With r2SCAN+rVV10//rev-vdW-DF2, we obtain for the reaction SiH2Cl2* → SiH2Cl* + Cl* on Si-terminated C54-TiSi2(111) precovered with 10.3 Cl per nm² (slab cell with a surface area of 1.36 nm²) (remark: not checked against measurements; the surface itself rearranges; the layer rearranges into a lower form than its reference; an adsorbed state may be short-lived; the layer has a lower arrangement that the search missed; may include a further rebuilding of the surface) a reaction energy with each species adsorbed separately of 0.10 eV.
Calculations on the bond scission of adsorbed CH<sub>3</sub>CH<sub>2</sub>CHC that gives CH<sub>2</sub>CH<sub>2</sub>CHC* and H* on ruthenium (0001) with r2SCAN+rVV10//rev-vdW-DF2 (remark: not checked against measurements) yield a reaction energy with each species adsorbed separately of -0.23 eV.
Calculations on H atom transfer from adsorbed CH<sub>3</sub>NH to the Si-terminated (112) surface of tetragonal MoSi<sub>2</sub>, leaving CH<sub>2</sub>NH* with rev-vdW-DF2 (remark: not checked against measurements) yield a reaction energy with each species adsorbed separately of 0.27 eV.
Calculations on the step in which adsorbed C<sub>2</sub>H<sub>4</sub> and adsorbed O react to give adsorbed CH<sub>2</sub>CH and adsorbed OH on Mo(111) with RPBE//rev-vdW-DF2 (remark: not checked against measurements) yield a reaction energy with each species adsorbed separately of 0.33 eV.
With ωB97M-V//r2SCAN+rVV10, we obtain for the reaction [C4H7O2]* + HfCp(NMe2)3 → NMe2* + [C4H7O2]Hf(C5H5)(NMe2)2 (HfCp(NMe2)3 = (cyclopentadienyl)tris(dimethylamido)hafnium) at a full inhibitor layer of butanoic acid (bound by nPrCOOH + OH* → C4H7O2* + H2O; 3.4 per nm²) on amorphous SiO<sub>2</sub> with 4.1 OH/nm² (in-plane cell area 1.45 nm²) (remark: not checked against measurements; one patch of a glass that a learned potential made; the slab has a lower form) a ΔE<sub>rxn</sub> (separated reactants → adsorbed products) of -1.46 eV and a reaction energy including product desorption, relative to the separated reactants of -0.43 eV.
With r2SCAN+rVV10//rev-vdW-DF2, we obtain for the bond scission of adsorbed SiHCl that gives SiCl* and H* on rhodium (111) (remark: not checked against measurements; the slab's lower magnetic state isn't used) a reaction energy with each species adsorbed separately of -0.77 eV.
Calculations on the reaction [C2H2N3]* + HfCp(NMe2)3 → NMe2* + [C2H2N3]Hf(C5H5)(NMe2)2 (HfCp(NMe2)3 = (cyclopentadienyl)tris(dimethylamido)hafnium) at a full inhibitor layer of 1,2,4-triazole (bound by triazole + NH2* → C2H2N3* + NH3; 3.4 per nm²), less one molecule per cell, on a-Si<sub>3</sub>N<sub>4</sub> slab terminated by NH<sub>2</sub> (4.3 nm⁻²) and NH (4.3 nm⁻²) (in-plane cell area 1.16 nm²) with r2SCAN+rVV10 (remark: not checked against measurements; its edge-sharing tetrahedra may be unusually reactive; one patch of a glass that a learned potential made; the slab has a lower form) yield a ΔE<sub>rxn</sub> (separated reactants → adsorbed products) of -1.38 eV and a reaction energy including product desorption, relative to the separated reactants of -0.77 eV.
Calculations on the surface reaction HF* + O* → OH* + F* on the Co(0001) surface with optB88-vdW//rev-vdW-DF2 (remark: not checked against measurements) yield a reaction energy with each species adsorbed separately of -0.62 eV.
Calculations on the reaction [C2H5O]* + HfCl4 → Cl* + [C2H5O]HfCl3 at a full inhibitor layer of ethanol (bound by EtOH → C2H5O* + ½ H2; 6.7 per nm²), less one molecule per cell, on clean (100) surface of TiN (in-plane cell area 1.78 nm²) with optB88-vdW//r2SCAN+rVV10 (remark: not checked against measurements; in the adsorbed product the ligand only bridges to the surface) yield a ΔE<sub>rxn</sub> (separated reactants → adsorbed products) of -1.30 eV.
Calculations on loss of one H atom from adsorbed CH<sub>2</sub>CNCH<sub>2</sub> to the surface, forming CH<sub>2</sub>CNCH* and H*, on Al-terminated RuAl(100) with RPBE//rev-vdW-DF2 (remark: not checked against measurements) yield a reaction energy with each species adsorbed separately of 0.80 eV.
Calculations on the step in which adsorbed CH<sub>2</sub>C and adsorbed O react to give adsorbed CHC and adsorbed OH on Ir(211) with r2SCAN+rVV10//rev-vdW-DF2 (remark: not checked against measurements) yield a reaction energy with each species adsorbed separately of -0.44 eV.
With r2SCAN+rVV10, we obtain for the reaction OH* + AcOH → OAc* + H2O (AcOH = acetic acid) on amorphous Al2O3 with 7.2 OH per nm² (1.11 nm² cell) (remark: not checked against measurements; one patch of a glass that a learned potential made; the slab has a lower form) a ΔE<sub>rxn</sub> (separated reactants → adsorbed products) of -1.02 eV.